Computed values

compound, symmetry, method, result
ReN₂H, Pmn2₁, r2SCAN+rVV10, calculated density 9.97 g/cm^3; formation energy ΔE_cp relative to the most competing phases -97 meV per atom; cohesion energy 5.26 eV atom⁻¹
Sn(OH)F, P212121, r2SCAN+rVV10, formation enthalpy -1.66 eV atom⁻¹
indium(III) selenide (In₂Se₃), R3m, r2SCAN+rVV10, magnetization M 0.00 Bohr magnetons per atom
Zn₄Ni₁₂N₃, Im3̄m, r2SCAN meta-GGA, calculated density 8.44 g/cm^3; formation energy ΔE_cp relative to the most competing phases 8 meV per atom; cohesion energy 4.17 eV atom⁻¹; density of states at the Fermi level 0.62 per eV per atom